Computed values

| crystal | space group | theory | result | experiment |
|---|---|---|---|---|
| ordered AlSb₀.₆As₀.₄ | I4̄m2 | PBEsol | crystallographic density Dx 4.049 g/cm^3; mean nearest-neighbour (NN) spacing 2.563 Å; unit-cell parameter a 4.229 Å; c-axis lattice parameter 29.81 Å; ⟨d⟩ from the Sb site to its 4 NNs 2.641 Å | - |
| CoNiSi | F4̄3m | LDA | crystallographic density Dx 6.734 g/cm^3; mean nearest-neighbour (NN) spacing 2.268 Å; unit-cell parameter a 5.238 Å; ⟨d⟩ from the Co site to its 4 NNs 2.268 Å | - |
| Ni₃Pd | Pmmn | PBE | crystallographic density Dx 9.666 g/cm^3; mean nearest-neighbour (NN) spacing 2.508 Å; unit-cell parameter a 4.207 Å; unit-cell parameter b 5.152 Å; c-axis lattice parameter 4.478 Å; minimum Pd–neighbor distance d_min 2.579 Å | - |
| NiAs-type BeTe | P6₃/mmc | PBE | crystallographic density Dx 5.885 g/cm^3; mean nearest-neighbour (NN) spacing 2.682 Å; unit-cell parameter a 3.844 Å; c-axis lattice parameter 6.023 Å; minimum Be–neighbor distance d_min 2.682 Å | BeTe (zincblende, F-43m): density 5.1 g/cm³ |
| ordered Sn₀.₅Ge₀.₅ | Fm3̄m | LDA | crystallographic density Dx 7.056 g/cm^3; mean nearest-neighbour (NN) spacing 2.824 Å; unit-cell parameter a 5.647 Å; ⟨d⟩ from the Sn site to its 6 NNs 2.824 Å | - |
| Fe₂Si₃ | P4̄c2 | PBEsol | crystallographic density Dx 5.584 g/cm^3; mean nearest-neighbour (NN) spacing 2.198 Å; unit-cell parameter a 5.276 Å; c-axis lattice parameter 8.373 Å; average distance from the Fe site to its first coordination shell 2.469 Å | - |
| ordered Zn₀.₈₇₅Hg₀.₁₂₅S | P3m1 | PBE | crystallographic density Dx 4.530 g/cm^3; mean nearest-neighbour (NN) spacing 2.371 Å; unit-cell parameter a 7.787 Å; c-axis lattice parameter 6.385 Å; ⟨d⟩ from the Hg site to its 4 NNs 2.547 Å | - |
| CdSnTe₂ | P4mm | rev-vdW-DF2 | crystallographic density Dx 6.305 g/cm^3; mean nearest-neighbour (NN) spacing 2.968 Å; unit-cell parameter a 5.612 Å; c-axis lattice parameter 4.067 Å; ⟨d⟩ from the Te site to its 4 NNs 3.035 Å | - |
| CaSnTi₂O₆ | Pmm2 | PBEsol | crystallographic density Dx 4.514 g/cm^3; mean nearest-neighbour (NN) spacing 1.943 Å; unit-cell parameter a 3.683 Å; unit-cell parameter b 7.540 Å; c-axis lattice parameter 4.644 Å; ⟨d⟩ from the Sn site to its 4 NNs 2.270 Å | - |
| Cd4ZnSe5 | Imm2 | PBE | crystallographic density Dx 5.321 g/cm^3; mean nearest-neighbour (NN) spacing 2.602 Å; unit-cell parameter a 4.305 Å; unit-cell parameter b 21.60 Å; c-axis lattice parameter 6.107 Å; ⟨d⟩ from the Se site to its 4 NNs 2.644 Å | - |
| Ag | Fm3̄m | PBEsol | crystallographic density Dx 10.77 g/cm^3; mean nearest-neighbour (NN) spacing 2.865 Å; unit-cell parameter a 4.052 Å; ⟨d⟩ from the Ag site to its 12 NNs 2.865 Å | density 10.5 g/cm³ (cubic close-packed), a = 4.089 Å (fcc, 293 K) |
| InAu2Sb3 | P3m1 | PBE | crystallographic density Dx 7.593 g/cm^3; mean nearest-neighbour (NN) spacing 2.720 Å; unit-cell parameter a 4.543 Å; c-axis lattice parameter 10.69 Å; ⟨d⟩ from the Au site to its 4 NNs 2.704 Å | - |